We ran RPBE//rev-vdW-DF2 on the elementary step Ru(dmpd)2* → Ru(CH3C(CH)CHC(CH2)CH3)(dmpd)* + H* on CO-precovered Ru(10-15) (5.9 CO/nm²) (1.69 nm² cell, dmpd: 2,4-dimethylpentadienyl) (remark: any barrier to entering the layer is left out) and found that its energy of the transition state relative to the gas-phase reactant is 1.43 eV. When the loss of one H atom from adsorbed CH3OH to the Mo(110) surface, leaving CH3O* and H*, at a CO precoverage of 12.5 per nm² (1.12 nm² cell) is calculated with optB88-vdW//rev-vdW-DF2 (remark: the same calculation in rev-vdW-DF2 missed its lab check on clean surfaces' barriers; any barrier to entering the layer is left out), the energy of the transition state relative to the gas-phase reactant is 0.22 eV.